DFT results

AgBrCl in Cm was studied in rVV10, where its electronic density of states near the Fermi level (within about 0.2 eV) equals 0.711 states/eV per atom, its mean Fermi speed equals 3.251 10⁵ m/s, its Voigt–Reuss–Hill shear modulus equals 8.18 GPa, its Hill-averaged Young's modulus equals 22.18 GPa and its isotropic Poisson ratio (VRH) equals 0.355.
A neutral Vac_Br center in CsO₄Br in I4₁/amd (24-atom cell, from the pure elements) was studied in MACE-MPA-0 (machine-learned potential), where its E_f equals -0.03 eV.
Within BEEF-vdW, a N_C center (next to 3 Mo and 3 Ta) in Ta₃MoC₂ in P3m1 (1 in 8) is found to have an electronic density of states near the Fermi level (within about 0.4 eV) of 0.371 states/eV per atom.
the (100) La₅FeAg₂ surface in Pbam (9.1 Å film) was studied in vdW-DF3-opt2, where its electronic density of states near the Fermi level (within about 0.2 eV) equals 1.070 states/eV per atom.
A nanosheet of Hf₂ZrSnS₈ in C2/m (1 layer) was studied in HSE12, where its ionisation energy equals 7.42 eV.
Within PET-MAD-S 1.6 (machine-learned potential), a Cu_Au center (8-fold site) in Sr₃Au₃Al₂ in P2₁/m (1 in 12) is found to have a substitution energy E_sub of 1.57 eV.
Within HSE, D0a Cu₃Al is found to have an electronic density of states near the Fermi level (within about 0.4 eV) of 0.242 states/eV per atom.
A Mn_W center in TiWCo₃Al₃ in P4̄m2 (1 in 4) was studied in GGA-PBEsol, where its electronic density of states near the Fermi level (within about 0.4 eV) equals 1.011 states/eV per atom, its spin polarization near the Fermi level equals -0.69 %, its net spin magnetization integrated over the cell equals 7.507 μB and its largest single-site spin moment (m_max) equals 3.040 μB.
Within GGA-PBEsol, the (101̄0) In₂AlPAs₂ surface in P3̄m1 (6.7 Å film) is found to have an electronic density of states near the Fermi level (within about 0.2 eV) of 0.244 states/eV per atom.
Within r²SCAN, Mg₂NiCu₃ in R3̄m is found to have an a-axis lattice constant of 4.853 Å and a length of lattice vector c of 12.09 Å.
Within r²SCAN+rVV10, a nanosheet of GeBiTe₃ in P2₁/m (1 layer) is found to have a mean nearest-neighbour distance of 2.849 Å, a thickness between the outermost atoms of 7.620 Å, an a-axis lattice constant of 4.062 Å and a lattice parameter b of 7.305 Å.
Ni₂PO₅ in Fddd was studied in vdW-DF-cx, where its electronic density of states near the Fermi level (within about 0.4 eV) equals 0.277 states/eV per atom and its largest single-site spin moment (m_max) equals 1.195 μB.